r2SCAN+rVV10 predicts that a substitutional lanthanum impurity at the strontium site (La_Sr) in BaSr2O in No. 227 (1 in 16) (remark: doubtful: the moment doesn't fit the electron count, so bands are partly filled on this k-mesh) has a total spin magnetic moment of the cell of 3.316 μ_B and a highest spin magnetic moment among all atomic sites of 0.211 μ_B.
HSE06 predicts that the (001) surface of Sn2HgBi2 in P-1 (23.0 Å film) has a calculated bandgap of 0.0 eV.
r2SCAN predicts that the SrMg2As2(11-20) surface in No. 164 (8.8 Å film) has a surface energy γ of 0.9 J/m².
MACE-MPA-0 (machine-learned potential) predicts that neutral cadmium on the gold site (Cd_Au) in CsAuCdSe2 in No. 12 (30-atom cell, from the pure elements) has a defect formation energy of 0.2 eV.
MACE-MPA-0 (machine-learned potential) predicts that the MnFe5Co2(010) surface in No. 35 (3.9 Å film) has a surface energy γ of 2.3 J/m².
r2SCAN+D3(BJ)-ATM predicts that a neutral As vacancy (site 2 of 2) in Ga3PAsSb in P3m1 (36-atom cell, from the pure elements) (remark: doubtful) has a defect formation energy of 2.8 eV.
SG4 predicts that the (010) surface of Sc6PAs5 in C2/m (5.7 Å film) has an E_vac − EF of 4.1 eV.
r2SCAN gives the neutral arsenic self-interstitial (As_i) in Ga3Al2N2As3 in No. 8 (40-atom cell) a total spin magnetic moment of the cell of 0.997 μ_B and a highest spin magnetic moment among all atomic sites of 0.137 μ_B.
PBEsol predicts that Zr7TaCo2Ni2 in No. 35 has an enthalpy of formation of -0.3 eV/atom.
r2SCAN+rVV10 predicts that Hf2CrSi2 in No. 127 has a density of states within about 0.4 eV of the Fermi energy of 0.451 states/eV per atom.
HSEsol gives Sn substituting for Sb (site 3 of 3) in Mo2Sb3 in C2/m (1 in 18) (remark: doubtful: the average over energy may be far from the value at the Fermi level itself, and can even change the other way) a density of states within about 0.4 eV of the Fermi energy of 0.323 states/eV per atom.
r2SCAN+rVV10 gives the neutral tin self-interstitial (Sn_i) in SnGe13 in No. 1 (28-atom cell) (remark: doubtful: a label or description may not fit the structure that was computed) a density of states within about 0.4 eV of the Fermi energy of 0.140 states/eV per atom.